First-principles data

According to r2SCAN+rVV10, monoclinic C8H7ClFNO (#9) has a density of 1.59 g/cm³. At the r2SCAN+rVV10 level, orthorhombic (ClO2)GeF5 (#20) shows a density of 3.30 g/cm³. According to r2SCAN, hexagonal Ba(BF4)(PF6) (#189) has a density of 3.18 g/cm³. According to r2SCAN, hexagonal BaTa4O11 (#182) (remark: elastically unstable) has a density of 8.00 g/cm³. At the r2SCAN level, tetragonal Ni4Pd3Pt (#139) shows a density of 12 g/cm³. According to r2SCAN, Ba2In7Ga (P-4m2) has a density of 6.47 g/cm³. According to r2SCAN, tetragonal Pd2Cu3Au (#123) (remark: elastically unstable) has a density of 12.2 g/cm³. At the r2SCAN level, triclinic Ba13Bi11O36 (#2) shows a density of 7.71 g/cm³.